Calculated properties

Task: estimate the r2SCAN+rVV10 result for the ligand transfer F* + CCl4 → Cl* + CFCl3, which hands Cl to a top Hf atom (originally bonded to 5 F and 1 O) on amorphous HfO2 film surface carrying 6.7 fluorine atoms per nm² (1.19 nm² cell) (remark: one patch of a glass that a learned potential made; the surface is metastable, as it has a lower form).
Answer: ZPE contribution to the adsorption energy of the unreacted adsorbed state 0.02 eV and ZPE correction to the reaction energy (separated reactants → separated products) 0.02 eV

Q: What does r2SCAN+rVV10 give for the reaction In(CH3)3(g) → In(CH3)2* + CH3* (dissociative adsorption; In(CH3)2 goes to the As atom and CH3 to the Ga atom) at the two atoms of one dimer (bare Ga and bare As) on GaAs (001) (clean, c(4x4) alpha phase) (the dimer is the middle one of its block, 1.28 nm² cell)?
A: The change in the pre-reaction adsorption energy on including ZPE is 0.02 eV.

Task: estimate the r2SCAN+rVV10 result for the ligand transfer F* + AlCl(CH3)2 → Cl* + AlF(CH3)2, which hands Cl to a top In atom (originally bonded to 6 F; already with 1 Cl in place of as many F) on InF3(01-12) (1.17 nm² cell).
Answer: ZPE contribution to the adsorption energy of the unreacted adsorbed state 0.02 eV

Q: What does r2SCAN+rVV10 give for the ligand transfer O* + Hacac → O-H* + acac*, which hands acac to a top W atom (originally bonded to 5 O) on bare monoclinic WO3(001) (1.08 nm² cell)?
A: The ZPE contribution to the adsorption energy of the unreacted adsorbed state is 0.04 eV.

Q: What does r2SCAN+rVV10 give for the ligand transfer F* + SnCl4 → Cl* + SnFCl3, which hands Cl to a top Sc atom (originally bonded to 5 F) on ScF3(100) at its fivefold site (1.62 nm² cell)?
A: The ZPE contribution to the adsorption energy of the unreacted adsorbed state is 0.03 eV and the ZPE correction to the reaction energy (separated reactants → separated products) is 0.00 eV.

Q: What does r2SCAN+rVV10 give for the reaction O-Mg(C5H5)* + O3 → O-Mg(C5H5O3)* (oxidant's insertion; following O-H* + MgCp2 → O-Mg(C5H5)* + CpH; the grafted Mg is bonded to one O and two OH of the surface) on MgO(111) hydroxylated to 13.1 bridging OH per nm² (0.91 nm² cell) (remark: an electron probably moves on adsorption; its electronic state is in doubt; the surface has already gained unpaired spins)?
A: The change in the pre-reaction adsorption energy on including ZPE is 0.00 eV.